Simulation summary

Sr3AuSn3 in C2/m was studied in r²SCAN, where its net magnetization equals 0.0 μB per atom.
CaCu4Au in F-43m was studied in r²SCAN, where its net magnetization equals 0.0 μB per atom.
GeP in P42/m was studied in r²SCAN, where its net magnetization equals 0.0 μB per atom.
Se5S in C2 was studied in r2SCAN+rVV10, where its net magnetization equals 0.0 μB per atom.
Within r²SCAN, BAsO3 in Fdd2 is found to have a net magnetization of 0.0 μB per atom.
Within r²SCAN, aluminium monosulfide in P-3m1 is found to have a net magnetization of 0.0 μB per atom.
Ir7PtBi6Sb3S7 in R3 was studied in r2SCAN+rVV10, where its net magnetization equals 0.0 μB per atom.
Within GGA-PBEsol, HfTaCP in P-6m2 is found to have a net magnetization of 0.0 μB per atom.